Computed values

Task: estimate the rev-vdW-DF2 result for Al/Sc-terminated Al3Sc(111) with one Al atom 4.9 Å below the surface replaced by Zr.
Answer: height of Zr relative to the top atomic plane of the clean surface -4.82 Å, displacement Δr of Zr from its nominal lattice site 0.11 Å, minimum Zr–Al interatomic distance 2.90 Å, minimum Zr–Sc interatomic distance 2.97 Å, Bader charge on Zr 0.41 e and Δr_max (host atoms) 0.20 Å

Q: What does ωB97X-D3(BJ) give for the gas-phase reaction RuO4 + Si(OH)2(OSiH3)2 → RuO3(OSi(OH)(OSiH3)2)(OH) (second reactant: a molecular model of a geminal silanol; surface modeled: silica) (remark: a species has a lower, rearranged form)?
A: The entropy change of the reaction at 298 K and 1 bar is -168.2 J/(mol K) and the zero-point vibrational energy contribution to the heat of reaction is 6.7 kJ/mol.

Q: What does r²SCAN+rVV10 give for the band of the antisymmetric Ru-C stretch of CH bonded to two C and Ru (one mode per cell) at the reacting site after the step O-H* + RuCp2 → O-Ru(C5H5)* + CpH on α-cristobalite SiO2(101) surface with 4.9 single silanol groups per nm² (slab model with a cell area of 1.6 nm²) (remark: not checked against measurements; the product may have lower forms)?
A: The IR band intensity per simulation cell (electric field along the surface normal) is 1.5 km/mol.

Q: What does r²SCAN on r²SCAN+rVV10 geometries give for a Zr atom (in Cl3Zr; bonded to 3 Cl, and to 3 F of the surface) of reacted ZrCl4 (split into Cl3FZr (with F from the slab, on F) and Cl (on Si)) on (2×1)-reconstructed Si(100) surface with each dimer atom capped by one F (areal coverage of 0.85 per square nanometer) (remark: other products may be lower)?
A: The Bader charge on Zr in the ground state is 2.47 e.

Q: What does transition-state theory on HSE06-D3(BJ)//r²SCAN+rVV10 give for the reaction SiMe2(NMe2)2 → SiMe2(NMe2)* + NMe2* (SiMe2(NMe2)2 = bis(dimethylamino)dimethylsilane) on amorphous TiO2 film surface with an areal OH density of 4.1/nm² (1.46 nm² supercell, gas pressure 10 Pa) (remark: r2SCAN+rVV10 missed its lab check on sticking probabilities; a lower path may exist; one patch of a glass that a learned potential made; with estimated vibrations)?
A: The log10 of the surface reaction rate constant relative to the adsorbed state, k in s⁻¹, T = 250 °C is 1.6.

Q: What does DD-PBE0 on HSE06 geometries give for the complex formed by a substitutional aluminum impurity at the gallium site and a nitrogen self-interstitial in wurtzite gallium(III) nitride (charge +1, spin 1, about Cs symmetry, nucleus: N with 1 N at 1.26 Å and 2 Ga at 1.96 Å, part of the defect and with the most spin)?
A: The isotropic hyperfine parameter A_iso of ¹⁴N is 11.0 MHz, the dipolar hyperfine coupling T of ¹⁴N (A∥ = A_iso + 2T) is 12.8 MHz, the ¹⁴N nuclear quadrupole coupling constant is 0.54 MHz and the net unpaired spin inside the atomic Voronoi polyhedron is 0.804 electrons.

Q: What does r²SCAN+rVV10 give for wz-Al0.75Sc0.25N with a cation-site B concentration of 12.5% (fully relaxed Al30Sc12B6N48 supercell, one special quasi-random structure)?
A: The mean q_B(Al) is 2.49 e, the mean q_B(B) is 2.25 e, the mean q_B(Sc) is 1.89 e and the mean q_B(N) is -2.31 e.

Q: What does r²SCAN+rVV10//rev-vdW-DF2 give for the reaction Co(iPr-dad)2* → Co(iPr-dad)* + iPr-dad* on Al/Co-terminated CoAl(110) (iPr-dad: 1,4-diisopropyl-1,4-diazabutadiene) (remark: this method puts whole depositions too far uphill; the energy of spin polarization is rev-vdW-DF2's; may be off by tenths of an eV, from the treatment of spin; the slab's lower magnetic state isn't used)?
A: The surface reaction energy ΔE, each adsorbate in its own cell is -2.52 eV.

Q: What does optB88-vdW//r²SCAN+rVV10 give for the reaction C2H5* → C2H4 + H* at a full inhibitor layer of iodoethane (bound by EtI → C2H5* + I*; 2.7 per nm²) on Cu (111), bare (1.48 nm² periodic slab model) (remark: r2SCAN+rVV10 missed its lab check on layers' densities and losses)?
A: The activation energy E_a is 0.82 eV, the reaction energy excluding product desorption is 0.37 eV, the ΔE_r (gaseous product desorbed) is 0.74 eV and the desorption energy of the gaseous by-product is 0.37 eV.

Q: What does r²SCAN give for a Ga atom (bonded to 4 O and 1 H; to 4 O without the defect; 2.04 Å from the defect) at interstitial H (charge -1; as H on metal; nearest metals Ga at 1.5 Å, Ga at 2.0 Å, Ga at 3.2 Å, Zn at 3.3 Å and Ga at 3.6 Å) in amorphous Ga-Zn oxide (Ga:Zn = 5:1) (remark: not checked against measurements; a learned potential made the glass; usually not the lowest form at this charge; includes a lasting rearrangement of the glass; without the cell's charged background, about 0.2 eV higher per unit of positive charge; with the core hole its sign may differ)?
A: The initial-state contribution to the Ga 1s binding energy shift from the average over Ga atoms in the defect-free film is -0.01 eV and the initial-state chemical shift of the Ga 1s XPS binding energy from the same atom's defect-free value is 0.00 eV.

Q: What does ωB97X-D3(BJ) give for gaseous MoO(CH3)Cl3?
A: The net dipole moment is 1.46 D.

Task: estimate the r²SCAN ΔSCF on r²SCAN+rVV10 geometries result for a surface Rh atom (bonded to 2 H and 9 Rh; 0.1 Å above the adsorbate-free surface's top heavy atom) beside the adsorbed product of the step SiH3* → SiH2* + H* (earlier: SiH4 dissociates at its bond to H) on bare (111)-oriented rhodium surface (areal coverage of 1.01 per square nanometer) (remark: its lab check passed, but had no case like this; two H had left the Si atom beforehand, which the equation doesn't show; the product may have lower forms).
Answer: Rh 3d5/2 XPS peak position on a Fermi-referenced binding-energy scale calibrated with one measured line 306.87 eV, rhodium 3d5/2 core-electron binding energy shift (ΔCEBE) from the same level in the substrate -0.35 eV, Rh 3d5/2 CLS in the initial-state approximation, relative to the substrate peak -0.43 eV and final-state contribution to the Rh 3d5/2 core-level shift relative to the substrate peak 0.08 eV

Q: What does vdW-DF2 give for CpH adsorbed on bare RuAl(110) (coverage 1.00 × 10¹⁴ cm⁻², molecular state) (remark: the same calculation in r2SCAN+rVV10 missed its lab check)?
A: The energy of adsorption, negative when adsorption is favorable is -0.78 eV.

Q: What does r²SCAN give for H interstitial in 3:1:1 (In:Ga:Zn) amorphous In-Ga-Zn oxide (q = +1, O–H configuration, O bonds to Ga/Zn/In of 1.88/2.15/2.32 Å, second-shortest H–O distance 1.45 Å) (remark: a learned potential made the glass; this method's wavenumbers just missed their lab check)?
A: The calculated harmonic O-H stretch frequency is 2527 cm⁻¹, the O–H distance is 1.023 Å and the Bader charge of H is 0.63 e.

Task: estimate the LC-ωPBE-D3(BJ)/SMD//B3LYP-D4 result for Si–F bond cleavage in Si(OH)2F-F via acid hydrolysis with H3O⁺ in water (3 added explicit waters, c(etchant) = 1 mol/L, along the associative path) (remark: this method missed its lab check; probably too high, as the hydronium must stay beside the bond).
Answer: Gibbs free energy of the product complex relative to the separated reactants at 25 °C 60.5 kJ/mol

Task: estimate the RPBE on rescaled PBEsol geometries result for a suspended (0001)-oriented film, 0.2 nm in thickness, of cobalt (Co) (space group #194) (thickness 1 ML, temperature 300 K, current direction [11-20]) (remark: not checked against measurements).
Answer: ballistic-limit G/W 7.88 G₀/nm, ballistic conductance normalised to cross-sectional area 3.01 ×10¹⁵ S/m², ballistic G/A as a fraction of the bulk value 2.82, conductivity normalised by its bulk value at the same constant τ 2.98 and percentage of ballistic conductance carried by majority-spin electrons 22 %

Q: What does rev-vdW-DF2//r²SCAN+rVV10 give for the reaction [C6H5S]* + HfCl4 → Cl* + [C6H5S]HfCl3 at a full inhibitor layer of benzenethiol (bound by PhSH + OH* → C6H5S* + H2O; 4.2 per nm²) on amorphous HfO2 film surface with an areal OH density of 6.7/nm² (1.19 nm² periodic slab model) (remark: not checked against measurements; in the adsorbed product the ligand only bridges to the surface; one patch of a glass that a learned potential made; other bonds change too)?
A: The reaction energy with the products still adsorbed, referenced to the separated reactants is -0.55 eV.

Q: What does r²SCAN+rVV10 on rescaled r²SCAN geometries give for the V_N–H complex in hafnium mononitride (HfN) (space group #225) (H coordinated by 6 Hf, vacancy formation energy included, H referenced to H2 gas and removed N to elemental N) (remark: not checked against measurements)?
A: The E_sol (no ZPE) is 3.20 eV and the energy of solution corrected for zero-point vibrations using r2SCAN frequencies is 3.20 eV.

Task: estimate the PBEsol on r²SCAN+rVV10 geometries result for the Mo/o-Hf0.5Zr0.5O2/Mo stack in short circuit ((001)-oriented Pca2_1 film, (110)-oriented metal) (abrupt single-domain model, ordered alloy of 8 cation layers, bcc Mo coherently strained to the film, cubic fluorite as the polarization reference, 1/6 ML of O added at the top interface (1 ML = one per outermost cation)) (remark: not checked against measurements; such voltages were far off in lab checks, mostly with the wrong sign).
Answer: V_built-in (top-electrode minus bottom-electrode electron barrier, zero electric displacement) -0.08 V

Task: estimate the rev-vdW-DF2 result for an ordered monolayer of the alcohol C4H10O (R-OH → RO* + H*, R = butyl, H* on a surface anion) on bare Cu2O(111) surface (remark: not checked against measurements; a non-stoichiometric surface may be more stable; a small difference, which magnifies errors; at one density or more, not every molecule is bonded to the surface; at one density or more, protons moved, so the layer isn't quite the equation's product; at one density or more, includes a rearrangement of the surface).
Answer: ΔE per added molecule (3.23 → 4.84 molecules/nm², ΔE < 0 favorable) -0.9 eV

Q: What does ωB97X-D3(BJ) give for gaseous Mo(CO)6⁺ (doublet, cation of: hexacarbonylmolybdenum)?
A: The zero-point energy is 1.323 eV.

Q: What does LDA give for CaTiO3 (perovskite) ((001) film clamped to the lattice of SrRuO3, space group Pmn21, pseudocubic axes a ≤ b) (remark: the same calculation in r2SCAN+rVV10 missed its lab check; the cell is polar, so this may be a frozen ferroelectric's response; r2SCAN+rVV10 missed a lab check of how strain shifts anatase's soft mode)?
A: The soft-mode wavenumber along a is 124 cm⁻¹, the frequency of the b-polarised soft phonon is 124 cm⁻¹, the soft-mode frequency along the c axis is 159 cm⁻¹, the soft-mode fraction of the ionic dielectric constant along a is 0.12, the proportion of the ionic dielectric response along b arising from the soft phonon is 0.12 and the relative weight of the soft mode in the phonon part of the permittivity (E ∥ c) is 0.24.

Q: What does RPBE//rev-vdW-DF2 give for the reaction CH3C(O)CC(CH2)O* → CH3C(O)CC(CH)O* + H* on Mo(110) (remark: not checked against measurements)?
A: The surface reaction energy ΔE, each adsorbate in its own cell is 0.00 eV.

Q: What does ωB97M-V//PBE0-D3(BJ) give for the gas-phase reaction ZrI(NMe2)3 → Zr(NMe2)3 + I (remark: not checked against measurements)?
A: The bond dissociation enthalpy at 298 K is 382.0 kJ/mol, the Gibbs free energy change of the reaction at 298 K and 1 bar is 341 kJ/mol, the Gibbs free energy change of the reaction at 500 K and 1 bar is 312 kJ/mol and the Gibbs free energy change of the reaction at 700 K and 1 bar is 282 kJ/mol.

Task: estimate the r²SCAN ΔSCF on r²SCAN+rVV10 geometries result for an Au atom (bonded to 3 C and P) of gaseous trimethyl(trimethylphosphine)gold (AuMe3(PMe3)) (isolated gas-phase molecule) (remark: its lab check passed, but lacked some of these elements; its calibration, in a metal, may not carry over; less sure for a transition metal in a compound).
Answer: Au 4f7/2 binding energy (referenced to the vacuum level, calibrated to one measured line) 90.91 eV

Task: estimate the transition-state theory on ωB97M-V//r²SCAN+rVV10 with a CCSD(T) cluster correction result for the etch step (*N)2(*NH)SiF + MeOH(g) → (*N)2SiF(OCH3)···*NH2 (MeOH adding across the Si-N back bond (to *NH)) on β-Si3N4(0001) with 6.0 NH2 and 6.0 NH per nm² (1.50 nm² cell) (remark: r2SCAN+rVV10 missed its lab check on barriers).
Answer: log10 of the reaction rate per free site (s⁻¹) from the gas at 1 Torr and 25 °C -25.2, log10 of the reaction rate per free site (s⁻¹) from the gas at 1 Torr and 250 °C -14.0, log10 of the reaction rate per free site (s⁻¹) from the gas at 1 Torr and 600 °C -7.8, log10 of the rate constant (s⁻¹) from the adsorbed state at 25 °C -21.5, log10 of the rate constant (s⁻¹) from the adsorbed state at 250 °C -7.2 and log10 of the rate constant (s⁻¹) from the adsorbed state at 600 °C 0.3

Task: estimate the r²SCAN+rVV10//rev-vdW-DF2 result for Ru(0001) with adsorbed AlO (remark: the same calculation in rev-vdW-DF2 missed its lab check).
Answer: formation energy, ΔE_form, using solid Al, H2O gas and H2 gas as references -1.25 eV

Task: estimate the r²SCAN on r²SCAN+rVV10 geometries result for a surface Ga atom (bonded to 4 O, and to N of the adsorbate; 0.8 Å below the adsorbate-free surface's top heavy atom) beside intact adsorbed Hf(NMe2)4 on am-InGaZnO4 with a surface OH concentration of 6.9 per nm² (areal coverage of 0.86 per square nanometer) (remark: one small patch, and a learned potential made the glass; the surface is metastable, as it has a lower form).
Answer: Bader charge on Ga in the ground state 1.89 e and Bader charge on core-ionised Ga, counting the hole's positive charge 2.26 e

Q: What does HSE06 give for a vacancy of Si in 3C-SiC (space group F-43m) (net spin 0 μB at charge 0 and 1 μB at charge -1, in a metastable form at charge -1) (remark: the spin is unsure; may be a broken-symmetry spin state)?
A: The mass-weighted displacement ΔQ between charge states 0 and -1 is 0.72 amu^½ Å and the maximum ionic displacement between the 0 and -1 charge states is 0.06 Å.

Task: estimate the ωB97X-D3(BJ) result for the prereaction complex for gas-phase formation of Sc(HCOO)Cl2 and HCl from ScCl3 and HCOOH by protonolysis (spin-zero state).
Answer: H–Cl distance (bond formed in the reaction) 2.05 Å and H–Cl Mayer BO (bond made in the reaction) 0.17

Task: estimate the PBEsol result for the complex formed by a substitutional phosphorus impurity at the nitrogen site and a nitrogen vacancy in c-boron nitride (in the lowest-energy configuration along its migration path) (remark: not checked against measurements).
Answer: lowest principal value of the elastic dipole tensor for q = +1, E_F = E_VBM (positive = expansive) 10.2 eV, median eigenvalue of P_ij for q = +1 and E_F = E_v (positive = lattice expansion) 26.4 eV and elastic dipole tensor, max. principal value (q = +1, E_F at VBM, > 0 for expansion) 27.8 eV

Task: estimate the r²SCAN+rVV10 result for wurtzite Al0.75Sc0.25N doped with Ge (6.25% of cation sites), charge-compensated by cation vacancies (2.08% of cation sites) (fully relaxed, single Al32Sc12Ge3N48 SQS, single domain) (remark: not checked against measurements).
Answer: e33 piezoelectric coefficient 2.16 C m⁻², e31 piezoelectric coefficient -0.57 C m⁻², e15 piezoelectric coefficient -0.29 C m⁻² and effective thin-film piezoelectric coefficient e31,f -1.61 C m⁻²